We ran HSE06@PBE on MoSeTe (P6₃mc) and found that its theoretical smallest direct gap is 1.646 eV. We ran DFT-PBE on the (10-10) face of anti-CdI2-type silver oxide (11.1 Å thin film) and found that its density of states at the Fermi level is 0.390 states/eV per atom. When a v_Sc⁰ center in ordered YSc₀.₅In₀.₅N₂ (R3m) (-3.6% biaxial strain in the (0001) plane, 32-atom supercell) is calculated with DFT-PBE, the mean outward shift of the defect site's first shell of neighbours is 0.140 Å and the largest shift of a host atom is 0.141 Å. We ran DFT-PBE on Sc₂AlN₃ (Cmcm) (remark: doubtful: it includes the strain energy of another functional's geometry) and found that its formation energy is -1.55 eV/atom. When the (110) face of Zr₂PtCu (P4/mmm) (9.4 Å thin film) is calculated with PET-OMAD-S (machine-learned potential), the surface energy is 1.50 J/m2. We ran DFT-PBE on cadmium metastannate (CdSnO₃) (C2/m) and found that its lattice constant a is 12.15 Å, its lattice constant b is 3.301 Å, its lattice constant c is 7.551 Å, its density is 6.411 g/cm³, its mean distance to the nearest neighbour is 2.082 Å and its β of the conventional cell is 107.3 °. Measurements on CdSnO3 (perovskite type, Pnma) find a density of 7.615 g/cm³ (X-ray cell volume). When ordered InTe₀.₂₅Se₀.₂₅S₀.₅ (Cm) is calculated with r2SCAN+D4, the mean electron effective mass is 0.16 m_e. When Ca₃PbI₈ (P-3m1) is calculated with PBEsol+D3(BJ), the volume is 36.0 Å³/atom. When the (010) surface of PtNiGe2 (Pmc21) (18.2 Å film) is calculated with DFT-PBEsol, the work function is 4.69 eV. We ran DFT-r2SCAN on Pd substituting for Ir (site 1 of 2) in HfTiIr2Si4 (Pm) (1 in 8) (remark: doubtful: it includes the strain energy of another functional's geometry) and found that its substitution energy is 0.08 eV. We ran DFT (LDA) on a N_C center in Si₃C (P3m1) (1/9 substitution) (remark: doubtful: it includes the strain energy of another functional's geometry) and found that its substitution energy is -0.89 eV. When the (010) face of ordered Ta₀.₅Nb₀.₅P₂ (Cm) (8.1 Å thin film) is calculated with DFT-PBEsol, the surface energy is 2.13 J/m2. We ran DFT-PBE on a film, in (001) orientation, of ScAu₂ (film thickness ~13 Å) and found that its lattice constant a is 3.572 Å, its mean distance to the nearest neighbour is 2.904 Å and its height between the outermost atoms is 11.70 Å. When the (001) face of CoCu₃ (Cmcm) (5.3 Å thin film) is calculated with MACE-MPA-0 (machine-learned potential), the surface energy is 1.64 J/m2. When YLuAl₂O₆ (R32) is calculated with DFT-PBE, the mean electron effective mass is 1.49 m_e. When the (110) face of Ru₃Ni (Pmmm) (6.5 Å thin film) is calculated with DFT-PBEsol, the surface energy is 2.49 J/m2.